Calculated properties

H/Ge₃/H slab (ε = +1%, ps = 1.65×10¹³ cm⁻²); our DFT code (LDA, rigid bands); gate voltage: -1.43 V; capacitance equivalent thickness: 1.72 nm
CH3|Si1Ge1|H at −1.5% strain with 16×10¹² electrons per cm²; VASP (PBE, rigid bands); gate voltage: 3.37 V; capacitance equivalent thickness: 1.64 nm
H|Si5|Cl at −0.2% strain with 18×10¹² holes per cm²; DFT-r2SCAN; gate voltage: -1.69 V; capacitance equivalent thickness: 1.81 nm
CN|Si1Ge2Si1|H at +0.5% strain with 18×10¹² electrons per cm²; DFT-r2SCAN; gate voltage: -1.70 V; capacitance equivalent thickness: 1.73 nm
H|Si2|F with 10×10¹² holes per cm²; Quantum ESPRESSO (PBE, charged gate); gate voltage: -0.872 V; capacitance equivalent thickness: 1.75 nm
CH3|Ge4|H with 11.5×10¹² holes per cm²; Quantum ESPRESSO (PBE, charged gate); gate voltage: 0.119 V; capacitance equivalent thickness: 1.71 nm
Cl|Ge1Si2Ge2|H at −1% strain with 9×10¹² electrons per cm²; our DFT code (LDA, charged gate); gate voltage: -0.480 V; capacitance equivalent thickness: 1.61 nm
F|Si2Ge4|H with 3×10¹² electrons per cm²; Quantum ESPRESSO (PBE, charged gate); gate voltage: -0.911 V; capacitance equivalent thickness: 2.03 nm
CN/Ge₂/CH3 n-channel at 2.5% compressive strain and Ns = 1.2E13 cm⁻²; Quantum ESPRESSO (PBE, charged gate); gate voltage: -1.87 V; capacitance equivalent thickness: 1.92 nm